First-principles data

Calculations on Cu2MnSbS4 in Fmm2 (spins up-up-down) with BEEF-vdW yield a calculated bandgap energy of 0.00 eV.
Calculations on Zr2TiCo3Cu6 in Fmmm (+1.6% biaxial strain in the (001) plane) with GAM yield a calculated bandgap energy of 0.00 eV.
Calculations on RhPtAl2 in Fm-3m (on the lattice of RhNiAl2) with SCAN+rVV10 yield a calculated bandgap energy of 0.00 eV.
Calculations on Co4In3Ni3 in P3m1 with HSE06 (remark: doubtful: it relaxed to a cell whose proportions differ from the given one's by over 8%) yield a calculated bandgap energy of 0.00 eV.